Computed values

- Li1 N4 Si6 (space group Cc): r2SCAN calculated band gap 0.98 eV
- BaPbTeSe (space group P4mm): r²SCAN+rVV10 compression modulus 34 GPa
- Hf2 Sb1 (space group I4/mmm): PBEsol density 12.42 g/cc, formation energy ΔE_cp relative to the most competing phases 31 meV per atom, density of states at the Fermi level 0.64 per eV per atom
- layered perovskite Rb₂La₂Ti₃O₁₀: r²SCAN+U+rVV10 compression modulus 113 GPa